Calculated properties

compound, system, method, remark, result
HfCp(NMe2)3 adsorbed on amorphous SiO2 with 4.1 OH per nm², "molecular adsorbate, areal density 0.69 nm⁻²", r²SCAN+rVV10, "one small patch, and a learned potential made the glass; the surface is metastable, as it has a lower form; at best metastable, as a reacted form is lower in r2SCAN+rVV10", deformation energy of the surface 0.38 eV; deformation energy of the adsorbate 0.27 eV; interaction energy of the deformed adsorbate and surface -1.96 eV; nonlocal dispersion term of the adsorption energy -0.60 eV
CF4 on the 2×1 reconstructed Si(100) surface terminated by one F per dimer atom, "molecular adsorbate, areal density 0.85 nm⁻²", r²SCAN+rVV10, -, deformation energy of the surface 0.01 eV; deformation energy of the adsorbate 0.01 eV; interaction energy of the deformed adsorbate and surface -0.29 eV; nonlocal dispersion term of the adsorption energy -0.18 eV; zero-point energy change on adsorption 0.02 eV; highest harmonic wavenumber of the adsorbate 1252 cm-1
N2O adsorbed on β-Si3N4(0001) with 6.0 OH and 6.0 NH per nm², "coverage 0.67 per nm², intact", r²SCAN+rVV10, "the surface is metastable, as it has a lower form", deformation energy of the surface 0.01 eV; deformation energy of the adsorbate 0.00 eV; interaction energy of the deformed adsorbate and surface -0.29 eV; nonlocal dispersion term of the adsorption energy -0.13 eV; zero-point energy change on adsorption 0.02 eV; highest harmonic wavenumber of the adsorbate 2350 cm-1
WF6 adsorbed on bare GaN(10-10), "coverage 1.01 per nm², intact", r²SCAN+rVV10, "partly dissociated, with a bond stretched by over 18%", deformation energy of the surface 1.05 eV; deformation energy of the adsorbate 4.27 eV; interaction energy of the deformed adsorbate and surface -7.92 eV; nonlocal dispersion term of the adsorption energy -0.47 eV
"NMe3 adsorbed on hydroxylated monoclinic HfO2(-111), with 2.3 terminal OH and 2.3 bridging OH per nm²", "coverage 0.76 per nm², intact", r²SCAN+rVV10, -, deformation energy of the surface 0.27 eV; deformation energy of the adsorbate 0.07 eV; interaction energy of the deformed adsorbate and surface -1.76 eV; nonlocal dispersion term of the adsorption energy -0.44 eV
SiHMe3 adsorbed on bare Cu(111), "molecular adsorbate, areal density 1.14 nm⁻²", r²SCAN+rVV10, -, deformation energy of the surface 0.02 eV; deformation energy of the adsorbate 0.07 eV; interaction energy of the deformed adsorbate and surface -0.77 eV; nonlocal dispersion term of the adsorption energy -0.38 eV
Hf(MeCp)2Me(OMe) adsorbed on bare Mo(110), "molecular adsorbate, areal density 0.65 nm⁻²", r²SCAN+rVV10, "partly dissociated, with a bond stretched by over 18%; at best metastable, as a reacted form is lower in r2SCAN+rVV10", deformation energy of the surface 0.44 eV; deformation energy of the adsorbate 3.47 eV; interaction energy of the deformed adsorbate and surface -6.29 eV; nonlocal dispersion term of the adsorption energy -1.37 eV
clean TiN(100) with adsorbed HCHO, "molecular adsorbate, areal density 0.86 nm⁻²", r²SCAN+rVV10, -, deformation energy of the surface 1.26 eV; deformation energy of the adsorbate 2.40 eV; interaction energy of the deformed adsorbate and surface -5.33 eV; nonlocal dispersion term of the adsorption energy -0.18 eV; zero-point energy change on adsorption 0.06 eV; highest harmonic wavenumber of the adsorbate 2972 cm-1
TiCl4 adsorbed on hydroxylated bixbyite Y2O3(111) with 3.1 × 10¹⁴ bridging OH per cm², "molecular adsorbate, areal density 0.52 nm⁻²", r²SCAN+rVV10, "at best metastable, as a reacted form is lower in r2SCAN+rVV10", deformation energy of the surface 1.77 eV; deformation energy of the adsorbate 2.85 eV; interaction energy of the deformed adsorbate and surface -7.95 eV; nonlocal dispersion term of the adsorption energy -0.49 eV; zero-point energy change on adsorption 0.03 eV; highest harmonic wavenumber of the adsorbate 799 cm-1
H2O on bare wurtzite-structured ZnO(10-10), "molecular adsorbate, areal density 0.75 nm⁻²", r²SCAN+rVV10, -, deformation energy of the surface 0.26 eV; deformation energy of the adsorbate 0.13 eV; interaction energy of the deformed adsorbate and surface -1.67 eV; nonlocal dispersion term of the adsorption energy -0.11 eV; zero-point energy change on adsorption 0.09 eV; highest harmonic wavenumber of the adsorbate 3838 cm-1
adsorbed RuO4 on the distorted bare c-TaN(100) surface, "molecular adsorbate, areal density 0.65 nm⁻²", r²SCAN+rVV10, "partly dissociated, with a bond stretched by over 18%; the thin slab distorts; the surface is metastable, as it has a lower form; a bond of the surface opens", deformation energy of the surface 5.37 eV; deformation energy of the adsorbate 11.07 eV; interaction energy of the deformed adsorbate and surface -28.57 eV; nonlocal dispersion term of the adsorption energy -0.34 eV; zero-point energy change on adsorption 0.03 eV; highest harmonic wavenumber of the adsorbate 764 cm-1
AlMe2(OiPr) adsorbed on a free monolayer of h-BN, "molecular adsorbate, areal density 0.74 nm⁻²", r²SCAN+rVV10, -, deformation energy of the surface 1.33 eV; deformation energy of the adsorbate 0.59 eV; interaction energy of the deformed adsorbate and surface -2.59 eV; nonlocal dispersion term of the adsorption energy -0.45 eV
"H2O adsorbed on Ge(110), with one H on each top Ge atom", "coverage 0.74 per nm², intact", r²SCAN+rVV10, -, deformation energy of the surface 0.01 eV; deformation energy of the adsorbate 0.00 eV; interaction energy of the deformed adsorbate and surface -0.16 eV; nonlocal dispersion term of the adsorption energy -0.06 eV; zero-point energy change on adsorption 0.03 eV; highest harmonic wavenumber of the adsorbate 3888 cm-1
atomic F adsorbed on bare 4H-SiC(11-20), coverage 0.93 per nm², r²SCAN+rVV10, -, deformation energy of the surface 0.79 eV; interaction energy of the deformed adsorbate and surface -6.28 eV; nonlocal dispersion term of the adsorption energy -0.06 eV; zero-point energy change on adsorption 0.07 eV; highest harmonic wavenumber of the adsorbate 897 cm-1
Mo(NtBu)2(NMe2)2 adsorbed on bare W(110), "molecular adsorbate, areal density 0.67 nm⁻²", r²SCAN+rVV10, "partly dissociated, with a bond stretched by over 18%; at best metastable, as a reacted form is lower in r2SCAN+rVV10", deformation energy of the surface 0.67 eV; deformation energy of the adsorbate 7.09 eV; interaction energy of the deformed adsorbate and surface -12.86 eV; nonlocal dispersion term of the adsorption energy -1.83 eV
"N2H4 adsorbed on the clean NiSi(010) surface, indexed in the Pnma setting with b shortest", "molecular adsorbate, areal density 0.89 nm⁻²", r²SCAN+rVV10, "the thin slab distorts; the surface is metastable, as it has a lower form; at best metastable, as a reacted form is lower in r2SCAN+rVV10", deformation energy of the surface 0.05 eV; deformation energy of the adsorbate 0.14 eV; interaction energy of the deformed adsorbate and surface -1.80 eV; nonlocal dispersion term of the adsorption energy -0.24 eV; zero-point energy change on adsorption 0.07 eV; highest harmonic wavenumber of the adsorbate 3444 cm-1
"O3 on clean Si0.5Ge0.5(100), p(2×2) reconstruction with asymmetric (buckled) dimers", "molecular adsorbate, areal density 0.82 nm⁻²", r²SCAN+rVV10, "one random arrangement of the alloy; at best metastable, as a reacted form is lower in r2SCAN+rVV10", deformation energy of the surface 0.52 eV; deformation energy of the adsorbate 1.60 eV; interaction energy of the deformed adsorbate and surface -6.63 eV; nonlocal dispersion term of the adsorption energy -0.15 eV; zero-point energy change on adsorption 0.03 eV; highest harmonic wavenumber of the adsorbate 889 cm-1
SiH2Cl2 adsorbed on bare rutile TiO2(110), "coverage 0.87 per nm², intact", r²SCAN+rVV10, "at best metastable, as a reacted form is lower in r2SCAN+rVV10", deformation energy of the surface 0.06 eV; deformation energy of the adsorbate 0.02 eV; interaction energy of the deformed adsorbate and surface -0.91 eV; nonlocal dispersion term of the adsorption energy -0.38 eV; zero-point energy change on adsorption 0.03 eV; highest harmonic wavenumber of the adsorbate 2339 cm-1
AlMe2Cl adsorbed on bare TiC(100), "coverage 0.82 per nm², intact", r²SCAN+rVV10, -, deformation energy of the surface 0.17 eV; deformation energy of the adsorbate 0.80 eV; interaction energy of the deformed adsorbate and surface -3.06 eV; nonlocal dispersion term of the adsorption energy -0.47 eV
CoCp(CO)2 adsorbed on bare RuAl(110), "molecular adsorbate, areal density 1.00 nm⁻²", r²SCAN+rVV10, -, deformation energy of the surface 0.30 eV; deformation energy of the adsorbate 3.47 eV; interaction energy of the deformed adsorbate and surface -7.66 eV; nonlocal dispersion term of the adsorption energy -0.78 eV
AlCl3 on clean monoclinic ZrO2(001), "molecular adsorbate, areal density 0.93 nm⁻²", r²SCAN+rVV10, "the surface is metastable, as it has a lower form; at best metastable, as a reacted form is lower in r2SCAN+rVV10", deformation energy of the surface 1.99 eV; deformation energy of the adsorbate 2.50 eV; interaction energy of the deformed adsorbate and surface -8.15 eV; nonlocal dispersion term of the adsorption energy -0.48 eV; zero-point energy change on adsorption 0.06 eV; highest harmonic wavenumber of the adsorbate 652 cm-1
"AlMe2Cl adsorbed on a free monolayer of MoS2, with one top S in 16 missing", "molecular adsorbate, areal density 0.72 nm⁻²", r²SCAN+rVV10, -, deformation energy of the surface 0.01 eV; deformation energy of the adsorbate 0.14 eV; interaction energy of the deformed adsorbate and surface -0.86 eV; nonlocal dispersion term of the adsorption energy -0.37 eV
clean In0.5Ga0.5As(110) with adsorbed H2O, "molecular adsorbate, areal density 0.69 nm⁻²", r²SCAN+rVV10, the alloy is an ordered stand-in, deformation energy of the surface 0.15 eV; deformation energy of the adsorbate 0.01 eV; interaction energy of the deformed adsorbate and surface -1.08 eV; nonlocal dispersion term of the adsorption energy -0.11 eV; zero-point energy change on adsorption 0.09 eV; highest harmonic wavenumber of the adsorbate 3643 cm-1
"CH4 adsorbed on Ru(0001), with a quarter layer of O in hcp hollows (2×2)", "coverage 0.99 per nm², intact", r²SCAN+rVV10, -, deformation energy of the surface 0.02 eV; deformation energy of the adsorbate 0.04 eV; interaction energy of the deformed adsorbate and surface -0.43 eV; nonlocal dispersion term of the adsorption energy -0.19 eV; zero-point energy change on adsorption 0.02 eV; highest harmonic wavenumber of the adsorbate 3158 cm-1
"H(ads) on bare NiO(100), atomic adsorption", adsorbate loading of 0.73 per nm², r²SCAN+rVV10, no Hubbard U, deformation energy of the surface 0.04 eV; interaction energy of the deformed adsorbate and surface -1.62 eV; nonlocal dispersion term of the adsorption energy -0.04 eV; zero-point energy change on adsorption 0.21 eV; highest harmonic wavenumber of the adsorbate 1992 cm-1
EtSH adsorbed on amorphous Al2O3 with 7.2 OH per nm², "molecular adsorbate, areal density 0.90 nm⁻²", r²SCAN+rVV10, "one small patch, and a learned potential made the glass; the surface is metastable, as it has a lower form", deformation energy of the surface 0.27 eV; deformation energy of the adsorbate 0.03 eV; interaction energy of the deformed adsorbate and surface -1.15 eV; nonlocal dispersion term of the adsorption energy -0.29 eV
benzene adsorbed on bare Ir(111), "coverage 0.98 per nm², intact", r²SCAN+rVV10, -, deformation energy of the surface 0.43 eV; deformation energy of the adsorbate 1.87 eV; interaction energy of the deformed adsorbate and surface -4.71 eV; nonlocal dispersion term of the adsorption energy -0.76 eV
F2 on fluorinated β-phase Ga2O3(010) with terminal and bridging F densities of 2.9 and 8.7 nm⁻², "molecular adsorbate, areal density 0.73 nm⁻²", r²SCAN+rVV10, "the surface is metastable, as it has a lower form; at best metastable, as a reacted form is lower in r2SCAN+rVV10", deformation energy of the surface 0.04 eV; deformation energy of the adsorbate 0.03 eV; interaction energy of the deformed adsorbate and surface -0.45 eV; nonlocal dispersion term of the adsorption energy -0.15 eV; zero-point energy change on adsorption 0.03 eV; highest harmonic wavenumber of the adsorbate 824 cm-1
Me3SiCl/Pt(111) (clean surface), "molecular adsorbate, areal density 0.94 nm⁻²", r²SCAN+rVV10, "at best metastable, as a reacted form is lower in r2SCAN+rVV10", deformation energy of the surface 0.03 eV; deformation energy of the adsorbate 0.05 eV; interaction energy of the deformed adsorbate and surface -0.88 eV; nonlocal dispersion term of the adsorption energy -0.50 eV
O3 adsorbed on the bare (111) facet of Pd, "molecular adsorbate, areal density 0.95 nm⁻²", r²SCAN+rVV10, "at best metastable, as a reacted form is lower in r2SCAN+rVV10", deformation energy of the surface 0.07 eV; deformation energy of the adsorbate 0.84 eV; interaction energy of the deformed adsorbate and surface -3.20 eV; nonlocal dispersion term of the adsorption energy -0.27 eV; zero-point energy change on adsorption 0.02 eV; highest harmonic wavenumber of the adsorbate 823 cm-1
"H2O adsorbed on Co(0001), with a full layer of H in fcc hollows", "coverage 1.19 per nm², intact", r²SCAN+rVV10, -, deformation energy of the surface 0.01 eV; deformation energy of the adsorbate 0.00 eV; interaction energy of the deformed adsorbate and surface -0.17 eV; nonlocal dispersion term of the adsorption energy -0.09 eV; zero-point energy change on adsorption 0.02 eV; highest harmonic wavenumber of the adsorbate 3881 cm-1